Relaxed structures from a DFT study of these cases:
- tricarbonyl(trimethylenemethane)ruthenium adsorbed on a full inhibitor layer of aniline (bound by aniline + OH* → C6H6N* + H2O; 2.7 per nm²) on amorphous MoO3 with 4.1 OH per nm² (a model of molybdenum's native oxide)
- the reaction O-H* + Ru(tmm)(CO)3 → O-Ru(CO)3(tmm·H)* (Ru(tmm)(CO)3 = tricarbonyl(trimethylenemethane)ruthenium) at a full inhibitor layer of aniline (bound by aniline + OH* → C6H6N* + H2O; 2.7 per nm²) on amorphous MoO3 with 4.1 OH per nm² (a model of molybdenum's native oxide)
- the reaction Ru(tmm)(CO)3 → Ru(tmm)(CO)2* + CO (Ru(tmm)(CO)3 = tricarbonyl(trimethylenemethane)ruthenium) at a full inhibitor layer of aniline (bound by aniline + OH* → C6H6N* + H2O; 2.7 per nm²) on amorphous MoO3 with 4.1 OH per nm² (a model of molybdenum's native oxide)
- tricarbonyl(trimethylenemethane)ruthenium adsorbed on a full inhibitor layer of aniline (bound by aniline + OH* → C6H6N* + H2O; 2.7 per nm²), less one molecule per cell, on amorphous MoO3 with 4.1 OH per nm² (a model of molybdenum's native oxide)
- the reaction O-H* + Ru(tmm)(CO)3 → O-Ru(CO)3(tmm·H)* (Ru(tmm)(CO)3 = tricarbonyl(trimethylenemethane)ruthenium) at a full inhibitor layer of aniline (bound by aniline + OH* → C6H6N* + H2O; 2.7 per nm²), less one molecule per cell, on amorphous MoO3 with 4.1 OH per nm² (a model of molybdenum's native oxide)
- the reaction Ru(tmm)(CO)3 → Ru(tmm)(CO)2* + CO (Ru(tmm)(CO)3 = tricarbonyl(trimethylenemethane)ruthenium) at a full inhibitor layer of aniline (bound by aniline + OH* → C6H6N* + H2O; 2.7 per nm²), less one molecule per cell, on amorphous MoO3 with 4.1 OH per nm² (a model of molybdenum's native oxide)
- the reaction [C6H6N]* + Ru(tmm)(CO)3 → [C6H6N]Ru(tmm)(CO)2* + CO (Ru(tmm)(CO)3 = tricarbonyl(trimethylenemethane)ruthenium) at a full inhibitor layer of aniline (bound by aniline + OH* → C6H6N* + H2O; 2.7 per nm²), less one molecule per cell, on amorphous MoO3 with 4.1 OH per nm² (a model of molybdenum's native oxide)

They can include metastable forms and reference structures, such as a clean host or a free molecule. Learned potentials proposed many of the starting structures, and made any amorphous part.

A slab (C31H32Mo24N4O74Ru), relaxed in r2SCAN+rVV10 with the first 43 atoms held:
166
Lattice="13 0 0 -6.5 11.2583 0 0 0 30" pbc="T T F"
O -2.151 4.494 6
O -0.95 9.185 7.229
O 8.567 1.091 7.396
Mo -2.117 4.834 7.626
O -1.539 6.527 7.747
O 6.435 5.624 7.984
O 9.152 5.327 8.115
O -0.499 4.087 8.322
O 10.257 3.019 8.43
O 5.813 8.746 8.506
O 2.169 2.164 8.592
O 3.189 4.625 8.637
Mo -1.074 8.255 8.609
O 0.763 7.199 8.722
Mo 8.963 1.84 8.828
O 2.924 8.847 8.979
O 7.749 3.328 9.081
Mo 7.602 5.463 9.164
O -2.623 8.65 9.317
O 4.824 2.537 9.488
Mo 2.947 3.269 9.6
O 0.022 9.267 9.84
O 9.829 0.616 9.915
O -0.38 1.605 9.937
O 7.693 7.056 9.885
Mo 1.635 8.255 9.87
Mo -0.291 3.282 9.985
O -5.095 9.765 10.029
O 7.378 1.193 10.089
Mo 6.277 8.704 10.109
O -2.503 11.09 10.23
Mo 6.331 2.698 10.397
O 1.331 3.843 10.587
O 6.424 4.612 10.554
O -1.199 6.78 10.633
O 5.244 7.024 10.683
O 5.21 9.742 10.908
Mo -3.538 9.984 10.949
O 9.081 5.018 10.977
O -1.529 3.874 11.064
O 2.178 7.141 11.236
O 3.85 4.557 11.278
O 2.118 9.838 11.312
O 2.986 2.053 11.427
Mo 9.032 0.247 11.62
O 9.086 2.439 11.678
Mo 4.902 5.767 11.901
O -2.714 8.585 11.978
O 5.997 2.473 12.065
Mo 9.67 4.029 12.274
Mo -1.512 7.221 12.256
O -4.123 10.887 12.339
O 7.106 8.268 12.43
O 10.3 0.184 12.706
O 0.136 7.756 12.76
O 7.546 0.526 12.86
O -2.134 5.718 12.941
Mo 2.711 1.683 13.105
O 0.81 1.913 13.077
O 6.111 5.139 13.117
O 3.917 6.687 13.084
Mo 1.984 7.202 13.248
O 4.544 0.773 13.349
O 11.107 3.055 13.459
O 8.584 4.341 13.605
Mo 6.193 1.157 13.88
O 3.251 3.084 13.862
O 1.514 5.837 14.13
Mo 7.133 8.335 14.163
Mo -0.567 2.214 14.288
O 2.256 8.489 14.308
O -1.896 7.899 14.416
O 6.476 2.786 14.646
O -4.434 9.145 14.779
O 5.713 9.166 14.799
Mo 6.754 4.691 14.938
O 7.309 6.659 14.886
O 2.405 0.698 14.952
O 11.953 0.67 14.97
O 6.292 0.102 15.223
H 9.759 0.438 15.384
O 0.111 3.182 15.508
O 5.34 4.975 15.783
H 8.768 6.501 15.81
H -1.435 10.64 15.759
N 3.272 10.924 16.049
O 10.236 2.983 16.134
Mo -2.324 8.182 16.054
O -2.261 10.148 16.06
O 7.966 4.503 16.232
O -3.359 6.453 16.273
Mo -4.179 10.929 16.406
H 8.34 1.793 16.549
H -0.593 4.569 16.47
Mo 5.094 10.377 16.469
O -5.926 10.665 16.64
H 1.344 5.503 16.95
C 2.194 10.965 16.926
Mo 9.966 4.457 16.973
O -0.946 7.888 16.952
C 8.052 0.934 17.143
H -4.829 8.406 17.105
N -1.173 4.907 17.248
N -3.967 8.895 17.332
H 2.271 8.881 17.444
O 4.968 9.009 17.448
H 10.948 1.323 17.618
C 1.803 9.835 17.65
O 2.799 0.618 17.707
O 3.212 3.502 17.712
N 11.494 0.503 17.877
C 0.948 5.787 17.919
C 7.072 1.043 18.114
C -0.401 5.534 18.21
H 6.583 1.995 18.283
H 6.638 4.478 18.513
O 9.498 4.193 18.576
H 2.787 6.61 18.624
C 0.806 9.951 18.602
C 3.676 3.666 18.741
C -3.705 8.677 18.717
H -2.151 10.146 18.826
C 1.749 6.407 18.859
H 5.131 6.38 18.898
H 7.782 7.154 18.909
C 0.209 11.185 18.856
C 12.32 0.753 18.953
H -1.194 2.844 19.016
H 0.486 9.071 19.146
H 6.501 9.978 19.184
C -0.933 5.913 19.45
C -4.438 7.716 19.415
C -2.705 9.394 19.371
C -0.597 2.059 19.467
H 5.957 0.018 19.627
C 6.618 4.278 19.579
C 6.577 10.992 19.552
H -1.981 5.743 19.667
H 7.342 3.556 19.936
C 5.14 6.145 19.957
C 1.229 6.769 20.098
Ru 4.552 4.019 20.423
C -0.108 6.513 20.389
C 0.245 2.342 20.525
C 6.181 5.31 20.464
C 0.913 0.029 20.616
H 4.693 6.884 20.612
C -2.439 9.147 20.707
H 1.86 7.255 20.832
C -4.174 7.484 20.759
H 0.303 3.358 20.899
C 4.675 2.214 21.007
C 1.011 1.331 21.101
H -5.002 10.494 21.066
H -1.663 9.713 21.208
H 8.248 6.74 21.292
H -0.519 6.797 21.35
O 4.75 1.144 21.412
C -3.173 8.196 21.409
C 3.027 4.378 21.513
C 6.039 4.912 21.832
H 1.673 1.554 21.93
H 6.741 4.195 22.239
O 2.176 4.59 22.249
H 5.612 5.616 22.537
H -2.969 8.013 22.458

A slab (C31H32Mo24N4O74Ru), relaxed in r2SCAN+rVV10 with the first 43 atoms held:
166
Lattice="13 0 0 -6.5 11.2583 0 0 0 30" pbc="T T F"
O -2.151 4.494 6
O -0.95 9.185 7.229
O 8.567 1.091 7.396
Mo -2.117 4.834 7.626
O -1.539 6.527 7.747
O 6.435 5.624 7.984
O 9.152 5.327 8.115
O -0.499 4.087 8.322
O 10.257 3.019 8.43
O 5.813 8.746 8.506
O 2.169 2.164 8.592
O 3.189 4.625 8.637
Mo -1.074 8.255 8.609
O 0.763 7.199 8.722
Mo 8.963 1.84 8.828
O 2.924 8.847 8.979
O 7.749 3.328 9.081
Mo 7.602 5.463 9.164
O -2.623 8.65 9.317
O 4.824 2.537 9.488
Mo 2.947 3.269 9.6
O 0.022 9.267 9.84
O 9.829 0.616 9.915
O -0.38 1.605 9.937
O 7.693 7.056 9.885
Mo 1.635 8.255 9.87
Mo -0.291 3.282 9.985
O -5.095 9.765 10.029
O 7.378 1.193 10.089
Mo 6.277 8.704 10.109
O -2.503 11.09 10.23
Mo 6.331 2.698 10.397
O 1.331 3.843 10.587
O 6.424 4.612 10.554
O -1.199 6.78 10.633
O 5.244 7.024 10.683
O 5.21 9.742 10.908
Mo -3.538 9.984 10.949
O 9.081 5.018 10.977
O -1.529 3.874 11.064
O 2.178 7.141 11.236
O 3.85 4.557 11.278
O 2.118 9.838 11.312
O 2.949 2.048 11.452
Mo 9.044 0.247 11.625
O 9.114 2.435 11.677
Mo 4.89 5.78 11.896
O -2.703 8.587 11.998
O 6.023 2.489 12.068
Mo 9.676 4.034 12.276
Mo -1.512 7.213 12.257
O -4.11 10.882 12.347
O 7.181 8.313 12.386
O 10.332 0.169 12.684
O 0.132 7.757 12.749
O 7.588 0.551 12.903
O -2.135 5.703 12.934
O 6.163 5.195 13.047
Mo 2.742 1.666 13.138
O 3.914 6.687 13.096
Mo 1.981 7.194 13.242
O 4.613 0.761 13.295
O 0.84 1.836 13.278
O 11.111 3.029 13.507
O 8.59 4.325 13.609
Mo 6.218 1.188 13.901
O 3.302 3.075 13.867
O 1.503 5.833 14.121
Mo 7.245 8.359 14.12
O 2.223 8.496 14.292
Mo -0.629 2.147 14.386
O -1.835 7.809 14.488
O 6.408 2.85 14.625
O -4.329 9.174 14.747
O 7.406 6.676 14.82
O 5.835 9.172 14.792
Mo 6.716 4.744 14.889
O 2.673 0.666 14.982
O 11.793 0.622 15.055
O 6.324 0.193 15.293
H 3.006 11.054 15.545
O 5.265 5.13 15.619
O -0.046 3.094 15.67
H 8.809 6.411 15.782
H -1.317 10.513 15.84
Mo -2.282 8.045 16.128
O -2.111 10.012 16.19
N 3.336 10.336 16.187
O 9.962 2.853 16.296
O 7.834 4.544 16.251
O -3.353 6.338 16.305
Mo -4.022 10.903 16.423
Mo 5.245 10.301 16.532
O -5.79 10.837 16.587
H -0.731 4.249 16.961
H -4.84 8.406 16.954
Mo 9.758 4.345 17.111
O -0.989 7.557 17.064
C 2.378 9.913 17.116
H 3.066 7.882 17.163
H 7.982 0.605 17.26
N -3.981 8.836 17.289
O 5.52 8.964 17.523
N -1.402 4.634 17.636
C 2.391 8.604 17.606
C 1.484 10.851 17.647
O 2.983 0.566 17.741
H 10.687 1.049 17.714
N 11.412 0.371 17.945
H 5.417 1.75 17.856
H 7.023 2.643 18.075
C 5.946 2.633 18.195
H 3.298 2.928 18.214
C 5.247 3.879 18.203
H 1.018 3.973 18.326
C 3.863 3.797 18.531
H 3.316 4.724 18.643
H 7.388 7.255 18.598
C 1.533 8.247 18.629
O 9.122 4.128 18.666
H 7.014 5.024 18.713
C -3.925 8.578 18.692
C 0.641 10.486 18.688
C -0.799 5.005 18.827
C 5.939 4.972 18.81
H 5.407 5.909 18.935
H 1.521 7.228 18.994
C 12.018 0.672 19.145
C 0.505 4.555 19.084
H -2.261 9.88 19.088
H 6.981 10.346 19.072
H -0.026 11.227 19.116
C 8.144 7.692 19.24
C 0.665 9.187 19.183
H 10.668 2.311 19.544
C -2.969 9.176 19.509
H -2.475 6.119 19.606
C -6.403 11.18 19.64
C -1.479 5.741 19.804
C 11.515 1.74 19.912
H 0.002 8.892 19.986
Ru 5.294 3.363 20.219
C 1.093 4.799 20.312
H 2.08 4.406 20.513
C 8.17 7.402 20.596
C 4.498 1.743 20.838
C 0.664 0.252 20.858
C -2.949 8.877 20.864
C -0.867 5.995 21.022
H 7.441 6.714 21.007
C -0.912 2.055 21.129
C 6.998 3.127 21.067
O 4.03 0.763 21.204
H -4.996 10.932 21.222
C 0.415 5.525 21.287
C -3.874 7.994 21.413
O 8.029 2.994 21.544
C 4.538 4.518 21.536
H -2.213 9.353 21.499
C 0.171 1.32 21.605
H -1.306 2.886 21.701
H -1.401 6.569 21.769
H 0.887 5.724 22.241
O 4.083 5.237 22.304
H -3.855 7.776 22.474
H 0.629 1.577 22.552

A slab (C24H26Mo24N4O71), relaxed in r2SCAN+rVV10 with the first 43 atoms held:
149
Lattice="13 0 0 -6.5 11.2583 0 0 0 30" pbc="T T F"
O -2.151 4.494 6
O -0.95 9.185 7.229
O 8.567 1.091 7.396
Mo -2.117 4.834 7.626
O -1.539 6.527 7.747
O 6.435 5.624 7.984
O 9.152 5.327 8.115
O -0.499 4.087 8.322
O 10.257 3.019 8.43
O 5.813 8.746 8.506
O 2.169 2.164 8.592
O 3.189 4.625 8.637
Mo -1.074 8.255 8.609
O 0.763 7.199 8.722
Mo 8.963 1.84 8.828
O 2.924 8.847 8.979
O 7.749 3.328 9.081
Mo 7.602 5.463 9.164
O -2.623 8.65 9.317
O 4.824 2.537 9.488
Mo 2.947 3.269 9.6
O 0.022 9.267 9.84
O 9.829 0.616 9.915
O -0.38 1.605 9.937
O 7.693 7.056 9.885
Mo 1.635 8.255 9.87
Mo -0.291 3.282 9.985
O -5.095 9.765 10.029
O 7.378 1.193 10.089
Mo 6.277 8.704 10.109
O -2.503 11.09 10.23
Mo 6.331 2.698 10.397
O 1.331 3.843 10.587
O 6.424 4.612 10.554
O -1.199 6.78 10.633
O 5.244 7.024 10.683
O 5.21 9.742 10.908
Mo -3.538 9.984 10.949
O 9.081 5.018 10.977
O -1.529 3.874 11.064
O 2.178 7.141 11.236
O 3.85 4.557 11.278
O 2.118 9.838 11.312
O 2.979 2.052 11.43
Mo 9.046 0.246 11.625
O 9.098 2.436 11.69
Mo 4.898 5.771 11.901
O -2.718 8.582 11.983
O 6.006 2.468 12.064
Mo 9.671 4.034 12.278
Mo -1.512 7.219 12.255
O -4.122 10.883 12.342
O 7.036 8.283 12.474
O 10.33 0.176 12.689
O 0.133 7.763 12.76
O 7.566 0.521 12.872
O -2.13 5.713 12.936
Mo 2.741 1.664 13.107
O 6.116 5.137 13.099
O 3.919 6.692 13.087
O 0.835 1.879 13.152
Mo 1.987 7.218 13.249
O 4.569 0.752 13.322
O 11.122 3.064 13.474
O 8.585 4.346 13.606
Mo 6.21 1.14 13.889
O 3.28 3.061 13.874
O 1.518 5.861 14.141
Mo 7.106 8.343 14.206
Mo -0.57 2.219 14.318
O 2.264 8.511 14.301
O -1.886 7.861 14.436
O 6.47 2.773 14.639
O -4.408 9.101 14.764
Mo 6.714 4.686 14.931
O 7.266 6.656 14.904
O 5.725 9.201 14.909
O 2.52 0.646 14.963
O 11.921 0.698 15.036
O 6.299 0.092 15.24
O 0.083 3.194 15.548
O 5.272 4.944 15.73
H 8.766 6.421 15.793
H -1.373 10.554 15.805
H 9.865 0.858 16.103
Mo -2.324 8.079 16.08
O -2.184 10.055 16.141
O 10.114 2.913 16.159
O 7.9 4.495 16.239
O -3.358 6.355 16.246
Mo -4.076 10.875 16.402
N 3.336 11.162 16.475
H -0.669 4.475 16.627
Mo 5.17 10.487 16.592
O -5.831 10.595 16.577
H 8.167 1.807 17.045
Mo 9.87 4.371 17.031
O -0.98 7.686 16.988
H -4.845 8.401 16.994
C 2.151 10.973 17.167
H 1.317 5.142 17.325
N -3.968 8.796 17.318
N -1.272 4.787 17.397
H 2.326 8.837 17.392
C 7.877 0.851 17.463
O 4.743 9.133 17.497
O 2.805 0.605 17.71
C 1.765 9.722 17.664
H -0.023 0.971 17.905
N 12.059 0.553 18.015
C 6.803 0.759 18.325
C 0.866 5.456 18.261
C -0.526 5.345 18.421
C 0.689 9.645 18.534
H 6.233 1.647 18.57
O 9.304 4.105 18.596
C -4.001 8.76 18.744
H 6.848 8.612 18.804
H 0.416 8.679 18.942
C -0.029 10.789 18.885
H -1.876 8.871 19
C 11.446 0.983 19.176
H 2.717 6.038 19.152
C 1.645 5.96 19.287
H 3.517 10.636 19.278
H -0.212 2.655 19.409
C 7.761 8.677 19.388
C -2.835 8.839 19.498
C -1.121 5.776 19.613
H -0.857 10.727 19.58
C 10.373 0.285 19.744
H -2.195 5.708 19.735
C -1.06 2.124 19.832
C 1.055 6.367 20.482
C -0.326 6.273 20.634
C 7.699 8.692 20.773
C 9.783 0.746 20.909
C -2.909 8.864 20.884
C 11.345 2.571 20.997
H 8.946 0.201 21.328
H 1.666 6.766 21.282
H 6.734 8.631 21.261
C 10.256 1.893 21.539
H -1.268 3.46 21.48
C -4.138 8.795 21.528
H -1.994 8.933 21.46
H -0.793 6.595 21.558
H 9.789 2.25 22.448
H -4.19 8.815 22.609

A slab (C31H32Mo24N4O74Ru), relaxed in r2SCAN+rVV10 with the first 43 atoms held:
166
Lattice="13 0 0 -6.5 11.2583 0 0 0 30" pbc="T T F"
O -2.151 4.494 6
O -0.95 9.185 7.229
O 8.567 1.091 7.396
Mo -2.117 4.834 7.626
O -1.539 6.527 7.747
O 6.435 5.624 7.984
O 9.152 5.327 8.115
O -0.499 4.087 8.322
O 10.257 3.019 8.43
O 5.813 8.746 8.506
O 2.169 2.164 8.592
O 3.189 4.625 8.637
Mo -1.074 8.255 8.609
O 0.763 7.199 8.722
Mo 8.963 1.84 8.828
O 2.924 8.847 8.979
O 7.749 3.328 9.081
Mo 7.602 5.463 9.164
O -2.623 8.65 9.317
O 4.824 2.537 9.488
Mo 2.947 3.269 9.6
O 0.022 9.267 9.84
O 9.829 0.616 9.915
O -0.38 1.605 9.937
O 7.693 7.056 9.885
Mo 1.635 8.255 9.87
Mo -0.291 3.282 9.985
O -5.095 9.765 10.029
O 7.378 1.193 10.089
Mo 6.277 8.704 10.109
O -2.503 11.09 10.23
Mo 6.331 2.698 10.397
O 1.331 3.843 10.587
O 6.424 4.612 10.554
O -1.199 6.78 10.633
O 5.244 7.024 10.683
O 5.21 9.742 10.908
Mo -3.538 9.984 10.949
O 9.081 5.018 10.977
O -1.529 3.874 11.064
O 2.178 7.141 11.236
O 3.85 4.557 11.278
O 2.118 9.838 11.312
O 2.973 2.074 11.452
Mo 9.04 0.244 11.631
O 9.122 2.447 11.741
Mo 4.929 5.744 11.893
O 6.049 2.495 12.065
O -2.659 8.656 12.086
Mo -1.51 7.249 12.233
Mo 9.668 4.052 12.3
O -4.14 10.868 12.326
O 6.962 8.317 12.541
O 10.369 0.16 12.631
O 7.611 0.502 12.917
O 0.085 7.717 12.903
O -2.22 5.859 13.026
Mo 2.791 1.627 13.124
O 6.076 5.052 13.106
O 3.935 6.676 13.09
O 4.611 0.795 13.225
O 0.855 1.742 13.2
Mo 2.003 7.069 13.235
O -1.779 3.267 13.465
O 8.576 4.384 13.616
Mo 6.232 1.126 13.926
O 3.219 3.029 13.948
O 1.494 5.593 13.889
Mo -0.583 2.217 14.263
Mo 6.867 8.365 14.278
O 2.196 8.204 14.473
O 6.601 2.744 14.663
O 2.744 0.441 14.894
O 11.606 0.788 14.86
O 6.888 6.666 14.928
O 5.484 9.305 14.91
Mo 6.729 4.703 14.975
O -4.715 9.101 14.962
O 6.211 0.071 15.239
O 0.115 3.011 15.591
O 5.277 4.712 15.806
H -0.747 4.673 16.043
H 9.702 1.057 16.121
O 10.05 3.111 16.097
H 1.262 5.655 16.109
O -6.004 10.975 16.241
O 7.953 4.628 16.265
Mo -4.209 10.855 16.374
N 9.701 0.089 16.457
Mo 5.047 10.692 16.49
O -2.833 9.437 16.802
N -1.155 5.005 16.918
H -1.902 9.706 16.865
Mo 9.953 4.574 16.994
O -3.487 6.632 16.958
H 2.258 8.92 17.04
C 2.014 11.053 17.105
H 7.974 1.874 17.246
C 1.101 5.811 17.17
C 1.65 9.737 17.403
C 7.688 0.861 17.508
H 3.093 6.489 17.525
O 4.724 9.373 17.506
O 2.693 0.734 17.554
H -0.098 1.253 17.635
C -0.155 5.527 17.728
N 11.997 0.834 17.826
H 7.122 9.039 17.883
H 6.814 5.693 17.986
C 2.133 6.262 17.977
C 0.501 9.497 18.14
H 5.097 5.401 18.195
Mo -3.603 7.878 18.242
N -4.985 9.443 18.171
C 6.553 0.611 18.252
H 0.217 8.48 18.379
H 5.726 7.018 18.505
H 5.922 1.436 18.568
O 9.696 4.236 18.632
C 5.952 5.955 18.596
C -0.287 10.558 18.583
C 11.478 1.29 19.013
C -0.349 5.702 19.101
O -2.162 8.113 19.097
H 3.315 11.181 19.111
H -1.161 10.35 19.186
H 0.076 2.713 19.268
C 1.937 6.433 19.344
O 8.39 7.063 19.444
H 7.464 3.919 19.526
H -1.314 5.467 19.525
C -5.186 10.032 19.457
C 10.328 0.74 19.597
H 5.766 9.399 19.608
H -3.196 10.826 19.597
C -0.829 2.3 19.704
C 0.691 6.146 19.899
C 6.104 5.519 20.012
H 2.742 6.799 19.97
C 6.576 9.928 20.098
C -4.157 10.739 20.084
C 6.923 4.408 20.328
C 9.869 1.218 20.814
H 5.147 7.278 20.78
C -1.279 2.744 20.93
H 0.524 6.28 20.962
C 5.609 6.336 21.049
H 8.973 0.785 21.245
H 6.679 3.775 21.173
C 2.117 0.112 21.297
Ru 7.881 6.232 21.29
C 6.358 10.569 21.31
C 10.559 2.219 21.491
H -0.717 3.509 21.45
C -3.269 5.753 21.506
H 2.922 0.67 21.76
O -2.186 5.555 21.794
H 5.378 10.516 21.768
C 0.872 0.042 21.911
H 5.259 5.899 21.977
C 8.156 7.87 22.28
H 10.206 2.573 22.453
H 0.694 0.55 22.851
C 7.499 5.378 22.892
O -4.663 8.697 23.04
O 7.28 4.837 23.876

A slab (C24H26Mo24N4O71), relaxed in r2SCAN+rVV10 with the first 43 atoms held:
149
Lattice="13 0 0 -6.5 11.2583 0 0 0 30" pbc="T T F"
O -2.151 4.494 6
O -0.95 9.185 7.229
O 8.567 1.091 7.396
Mo -2.117 4.834 7.626
O -1.539 6.527 7.747
O 6.435 5.624 7.984
O 9.152 5.327 8.115
O -0.499 4.087 8.322
O 10.257 3.019 8.43
O 5.813 8.746 8.506
O 2.169 2.164 8.592
O 3.189 4.625 8.637
Mo -1.074 8.255 8.609
O 0.763 7.199 8.722
Mo 8.963 1.84 8.828
O 2.924 8.847 8.979
O 7.749 3.328 9.081
Mo 7.602 5.463 9.164
O -2.623 8.65 9.317
O 4.824 2.537 9.488
Mo 2.947 3.269 9.6
O 0.022 9.267 9.84
O 9.829 0.616 9.915
O -0.38 1.605 9.937
O 7.693 7.056 9.885
Mo 1.635 8.255 9.87
Mo -0.291 3.282 9.985
O -5.095 9.765 10.029
O 7.378 1.193 10.089
Mo 6.277 8.704 10.109
O -2.503 11.09 10.23
Mo 6.331 2.698 10.397
O 1.331 3.843 10.587
O 6.424 4.612 10.554
O -1.199 6.78 10.633
O 5.244 7.024 10.683
O 5.21 9.742 10.908
Mo -3.538 9.984 10.949
O 9.081 5.018 10.977
O -1.529 3.874 11.064
O 2.178 7.141 11.236
O 3.85 4.557 11.278
O 2.118 9.838 11.312
O 2.981 2.052 11.435
Mo 9.031 0.249 11.619
O 9.088 2.439 11.682
Mo 4.899 5.77 11.9
O -2.711 8.588 11.983
O 6 2.472 12.064
Mo 9.669 4.032 12.277
Mo -1.51 7.222 12.255
O -4.121 10.887 12.34
O 7.124 8.28 12.417
O 10.304 0.187 12.7
O 0.138 7.757 12.757
O 7.549 0.524 12.869
O -2.135 5.722 12.941
Mo 2.721 1.676 13.114
O 0.818 1.907 13.12
O 6.125 5.151 13.096
O 3.917 6.684 13.088
Mo 1.979 7.181 13.248
O 4.56 0.766 13.349
O 11.104 3.059 13.477
O 8.587 4.346 13.608
Mo 6.202 1.16 13.893
O 3.27 3.075 13.87
O 1.502 5.798 14.094
Mo 7.15 8.347 14.151
Mo -0.579 2.208 14.307
O 2.239 8.447 14.336
O -1.874 7.896 14.431
O 6.478 2.799 14.636
O -4.412 9.144 14.772
O 5.731 9.184 14.783
Mo 6.737 4.705 14.927
O 7.308 6.671 14.871
O 2.448 0.68 14.954
O 11.911 0.671 14.984
O 6.308 0.129 15.255
H 9.688 0.375 15.456
O 0.067 3.167 15.551
O 5.302 4.989 15.73
H 8.778 6.485 15.782
H -1.41 10.619 15.794
Mo -2.313 8.156 16.068
O -2.226 10.122 16.108
N 3.253 10.841 16.095
O 10.148 2.963 16.204
O 7.924 4.529 16.241
O -3.358 6.433 16.261
Mo -4.156 10.922 16.413
Mo 5.107 10.366 16.471
H -0.647 4.508 16.596
O -5.907 10.687 16.628
H 8.329 1.658 16.806
Mo 9.896 4.448 17.028
O -0.964 7.785 16.98
C 2.208 10.809 17.015
H -4.839 8.401 17.056
C 8.072 0.756 17.349
H 1.362 5.077 17.283
N -3.979 8.874 17.32
N -1.238 4.853 17.362
H 2.328 8.697 17.39
O 5.049 8.99 17.44
H 10.936 1.293 17.645
O 2.815 0.626 17.705
C 1.863 9.63 17.682
N 11.491 0.475 17.892
C 0.93 5.421 18.217
C 7.155 0.793 18.385
C -0.465 5.384 18.381
O 9.372 4.208 18.617
H 6.692 1.734 18.656
C -3.77 8.627 18.707
C 0.921 9.672 18.697
H 7.653 7.165 18.816
H -2.161 10.032 18.898
C 12.291 0.705 18.99
H -1.257 2.784 19.112
H 2.81 5.904 19.106
C 0.338 10.884 19.069
C 1.736 5.882 19.242
H 0.641 8.755 19.2
H 6.499 9.935 19.168
C 8.437 7.682 19.362
C -2.765 9.292 19.407
C -0.658 1.994 19.55
C -1.036 5.845 19.575
C 6.55 10.936 19.573
H -2.112 5.849 19.695
H -0.366 10.919 19.89
C 1.17 6.316 20.44
C 0.158 2.254 20.635
C -0.213 6.296 20.595
C 8.648 7.41 20.707
C -2.556 9.006 20.746
C -5.649 11.206 20.669
H 0.203 3.26 21.036
H -5.067 10.404 21.106
C 0.922 1.233 21.197
H 1.803 6.683 21.238
H 8.027 6.675 21.204
H -1.771 9.524 21.286
C -3.347 8.069 21.405
H -0.661 6.649 21.516
H 1.566 1.438 22.044
H -3.183 7.856 22.454
